Q: What does r²SCAN give for Ag₂KPS₄ [I-42m]?
A: The largest longitudinal component of the piezoelectric stress tensor in any direction is 0.10 C m⁻², the piezoelectric coefficient d33 maximized over crystal orientation is 2.5 pC/N, the highest shear-mode piezoelectric charge coefficient is 4.8 pC/N, the abs(dh) is 0.0 pC/N, the max. longitudinal piezo voltage constant g is 30.1 mV m/N and the maximum thickness-mode electromechanical coupling coefficient k_t² is 0.2 %.

Q: What does PBEsol+U give for SnTa₃P₆O₂₄ [R3]?
A: The largest longitudinal component of the piezoelectric stress tensor in any direction is 0.49 C m⁻², the piezoelectric coefficient d33 maximized over crystal orientation is 5.9 pC/N, the highest shear-mode piezoelectric charge coefficient is 14.6 pC/N, the abs(dh) is 0.8 pC/N, the max. longitudinal piezo voltage constant g is 58.6 mV m/N and the maximum thickness-mode electromechanical coupling coefficient k_t² is 1.6 %.

Task: estimate the r²SCAN+rVV10 and r²SCAN result for MgCdGe2As4 [I-4].
Answer: largest longitudinal component of the piezoelectric stress tensor in any direction 0.07 C m⁻², piezoelectric coefficient d33 maximized over crystal orientation 1.0 pC/N, highest shear-mode piezoelectric charge coefficient 2.3 pC/N, abs(dh) 0.0 pC/N, max. longitudinal piezo voltage constant g 8.4 mV m/N and maximum thickness-mode electromechanical coupling coefficient k_t² 0.0 %

Q: What does r²SCAN+rVV10 and r²SCAN give for BeHg₃Te₄ [P-43m]?
A: The largest longitudinal component of the piezoelectric stress tensor in any direction is 0.12 C m⁻², the abs(dh) is 0.0 pC/N, the max. longitudinal piezo voltage constant g is 14.6 mV m/N, the maximum thickness-mode electromechanical coupling coefficient k_t² is 0.1 %, the maximum thickness-shear-mode (TSM) coupling coefficient k² is 0.3 % and the largest effective e31 of a substrate-clamped film is 0.10 C m⁻².

Task: estimate the r²SCAN result for Mg2PN3 [Cmc21].
Answer: largest longitudinal component of the piezoelectric stress tensor in any direction 2.60 C m⁻², piezoelectric coefficient d33 maximized over crystal orientation 20.0 pC/N, highest shear-mode piezoelectric charge coefficient 22.1 pC/N, abs(dh) 5.4 pC/N, max. longitudinal piezo voltage constant g 113 mV m/N and maximum thickness-mode electromechanical coupling coefficient k_t² 22.0 %

Q: What does r²SCAN+U and HSE06 give for TiSc₂FeO₆ [P1]?
A: The largest longitudinal component of the piezoelectric stress tensor in any direction is 1.43 C m⁻², the piezoelectric coefficient d33 maximized over crystal orientation is 6.4 pC/N, the highest shear-mode piezoelectric charge coefficient is 8.3 pC/N, the abs(dh) is 5.3 pC/N, the max. longitudinal piezo voltage constant g is 32.9 mV m/N and the maximum thickness-mode electromechanical coupling coefficient k_t² is 3.9 %.

Task: estimate the r²SCAN result for GaCdON [Pca2₁].
Answer: largest longitudinal component of the piezoelectric stress tensor in any direction 1.39 C m⁻², piezoelectric coefficient d33 maximized over crystal orientation 9.9 pC/N, highest shear-mode piezoelectric charge coefficient 13.5 pC/N, abs(dh) 0.9 pC/N, max. longitudinal piezo voltage constant g 74.2 mV m/N and maximum thickness-mode electromechanical coupling coefficient k_t² 6.9 %

Q: What does r²SCAN give for NaZn(CO₃)(OH) [Pc]?
A: The largest longitudinal component of the piezoelectric stress tensor in any direction is 0.66 C m⁻², the piezoelectric coefficient d33 maximized over crystal orientation is 15.3 pC/N, the highest shear-mode piezoelectric charge coefficient is 24.7 pC/N, the abs(dh) is 0.3 pC/N, the max. longitudinal piezo voltage constant g is 154 mV m/N and the maximum thickness-mode electromechanical coupling coefficient k_t² is 5.6 %.

Q: What does r²SCAN give for Mg₂AsO₄F [Cc]?
A: The largest longitudinal component of the piezoelectric stress tensor in any direction is 0.28 C m⁻², the piezoelectric coefficient d33 maximized over crystal orientation is 2.0 pC/N, the highest shear-mode piezoelectric charge coefficient is 4.3 pC/N, the abs(dh) is 1.9 pC/N, the max. longitudinal piezo voltage constant g is 33.3 mV m/N and the maximum thickness-mode electromechanical coupling coefficient k_t² is 0.7 %.

Q: What does r²SCAN+rVV10 and r²SCAN give for In₂Ag₂Te₃S [C2]?
A: The largest longitudinal component of the piezoelectric stress tensor in any direction is 0.21 C m⁻², the piezoelectric coefficient d33 maximized over crystal orientation is 4.9 pC/N, the highest shear-mode piezoelectric charge coefficient is 10.3 pC/N, the abs(dh) is 2.2 pC/N, the max. longitudinal piezo voltage constant g is 45.4 mV m/N and the maximum thickness-mode electromechanical coupling coefficient k_t² is 0.6 %.

Q: What does r²SCAN+U and HSE06 give for Mn₂Ca₃SrO₈ [P4mm]?
A: The largest longitudinal component of the piezoelectric stress tensor in any direction is 0.26 C m⁻², the piezoelectric coefficient d33 maximized over crystal orientation is 1.2 pC/N, the highest shear-mode piezoelectric charge coefficient is 3.4 pC/N, the abs(dh) is 0.8 pC/N, the max. longitudinal piezo voltage constant g is 7.1 mV m/N and the maximum thickness-mode electromechanical coupling coefficient k_t² is 0.2 %.

Task: estimate the r²SCAN+rVV10 and r²SCAN result for AlSe [P6₃mc].
Answer: largest longitudinal component of the piezoelectric stress tensor in any direction 0.01 C m⁻², piezoelectric coefficient d33 maximized over crystal orientation 0.3 pC/N, highest shear-mode piezoelectric charge coefficient 0.8 pC/N, abs(dh) 0.0 pC/N, max. longitudinal piezo voltage constant g 4.7 mV m/N and maximum thickness-mode electromechanical coupling coefficient k_t² 0.0 %

Q: What does r²SCAN+rVV10 and r²SCAN give for Mo₃WSe₄S₄ [P3m1]?
A: The largest longitudinal component of the piezoelectric stress tensor in any direction is 0.04 C m⁻², the piezoelectric coefficient d33 maximized over crystal orientation is 0.3 pC/N, the highest shear-mode piezoelectric charge coefficient is 0.5 pC/N, the abs(dh) is 0.1 pC/N, the max. longitudinal piezo voltage constant g is 1.9 mV m/N and the maximum thickness-mode electromechanical coupling coefficient k_t² is 0.0 %.

Task: estimate the r²SCAN result for InZnON [Pmc2₁].
Answer: largest longitudinal component of the piezoelectric stress tensor in any direction 1.26 C m⁻², piezoelectric coefficient d33 maximized over crystal orientation 9.8 pC/N, highest shear-mode piezoelectric charge coefficient 14.9 pC/N, abs(dh) 0.6 pC/N, max. longitudinal piezo voltage constant g 73.9 mV m/N and maximum thickness-mode electromechanical coupling coefficient k_t² 5.9 %

Q: What does PBEsol+U give for NaEuAsS4 [Ama2]?
A: The largest longitudinal component of the piezoelectric stress tensor in any direction is 0.44 C m⁻², the piezoelectric coefficient d33 maximized over crystal orientation is 15.4 pC/N, the highest shear-mode piezoelectric charge coefficient is 28.9 pC/N, the abs(dh) is 0.8 pC/N, the max. longitudinal piezo voltage constant g is 147 mV m/N and the maximum thickness-mode electromechanical coupling coefficient k_t² is 3.7 %.

Task: estimate the r²SCAN result for β-AlNaO₂.
Answer: largest longitudinal component of the piezoelectric stress tensor in any direction 0.85 C m⁻², piezoelectric coefficient d33 maximized over crystal orientation 9.4 pC/N, highest shear-mode piezoelectric charge coefficient 14.3 pC/N, abs(dh) 1.8 pC/N, max. longitudinal piezo voltage constant g 142 mV m/N and maximum thickness-mode electromechanical coupling coefficient k_t² 8.4 %

Task: estimate the r²SCAN result for CuAgLa₂O₂Te₂ [P-4m2].
Answer: largest longitudinal component of the piezoelectric stress tensor in any direction 0.62 C m⁻², abs(dh) 0.0 pC/N and maximum thickness-mode electromechanical coupling coefficient k_t² 2.0 %

Task: estimate the r²SCAN result for chalcopyrite-type BeSiP₂.
Answer: largest longitudinal component of the piezoelectric stress tensor in any direction 0.19 C m⁻², piezoelectric coefficient d33 maximized over crystal orientation 1.0 pC/N, highest shear-mode piezoelectric charge coefficient 1.9 pC/N, abs(dh) 0.0 pC/N, max. longitudinal piezo voltage constant g 12.0 mV m/N and maximum thickness-mode electromechanical coupling coefficient k_t² 0.2 %

Task: estimate the r²SCAN+rVV10 and r²SCAN result for ZnHgTe₂ [P-4m2].
Answer: largest longitudinal component of the piezoelectric stress tensor in any direction 0.14 C m⁻², abs(dh) 0.0 pC/N, max. longitudinal piezo voltage constant g 19.2 mV m/N, maximum thickness-mode electromechanical coupling coefficient k_t² 0.2 %, maximum thickness-shear-mode (TSM) coupling coefficient k² 0.6 % and largest effective e31 of a substrate-clamped film 0.15 C m⁻²

Task: estimate the r²SCAN result for Li₂B₁₀H₁₀ [P6₄22].
Answer: largest longitudinal component of the piezoelectric stress tensor in any direction 0.00 C m⁻², piezoelectric coefficient d33 maximized over crystal orientation 0.0 pC/N, abs(dh) 0.0 pC/N, max. longitudinal piezo voltage constant g 0.0 mV m/N, maximum thickness-mode electromechanical coupling coefficient k_t² 0.0 % and maximum thickness-shear-mode (TSM) coupling coefficient k² 0.1 %

Task: estimate the r²SCAN and HSE06 result for RuBi₂CaO₆ [C2].
Answer: largest longitudinal component of the piezoelectric stress tensor in any direction 7.89 C m⁻², abs(dh) 109 pC/N, maximum thickness-mode electromechanical coupling coefficient k_t² 57.0 %, largest effective e31 of a substrate-clamped film 8.55 C m⁻² and maximum harvesting FOM (e31,f)²/(ε_0ε_r) 90.2 GPa

Task: estimate the r²SCAN+rVV10 and r²SCAN result for Cd2TeSe [R3m].
Answer: largest longitudinal component of the piezoelectric stress tensor in any direction 0.20 C m⁻², piezoelectric coefficient d33 maximized over crystal orientation 4.2 pC/N, highest shear-mode piezoelectric charge coefficient 6.8 pC/N, abs(dh) 0.7 pC/N, max. longitudinal piezo voltage constant g 45.3 mV m/N and maximum thickness-mode electromechanical coupling coefficient k_t² 0.5 %

Task: estimate the r²SCAN result for CdBeGe₂As₄ [I-4].
Answer: largest longitudinal component of the piezoelectric stress tensor in any direction 0.13 C m⁻², piezoelectric coefficient d33 maximized over crystal orientation 1.3 pC/N, highest shear-mode piezoelectric charge coefficient 3.6 pC/N, abs(dh) 0.0 pC/N, max. longitudinal piezo voltage constant g 10.0 mV m/N and maximum thickness-mode electromechanical coupling coefficient k_t² 0.1 %

Task: estimate the r²SCAN result for SnHf₃O₈ [P2].
Answer: largest longitudinal component of the piezoelectric stress tensor in any direction 0.36 C m⁻², piezoelectric coefficient d33 maximized over crystal orientation 2.3 pC/N, highest shear-mode piezoelectric charge coefficient 7.3 pC/N, abs(dh) 0.6 pC/N, max. longitudinal piezo voltage constant g 13.6 mV m/N and maximum thickness-mode electromechanical coupling coefficient k_t² 0.2 %